Simulation summary

LiMgSc₅V₂N₈ (space group R3m) was studied in r²SCAN, where its largest atom-resolved magnetic moment equals 1.50 μB, its magnetization equals 0.10 T, its modulus of the electron spin polarization P(E_F) equals 48 % and its energy change from FM to the most stable non-FM ordering equals -28 meV per magnetic atom. Fe₂Pd₃CuZn₂Al₄ (space group P3̄m1) was studied in r²SCAN, where its ρ equals 7.60 g/cm^3, its atomization energy per atom equals 4.02 eV/atom and its DOS at the Fermi level equals 0.424 per eV per atom.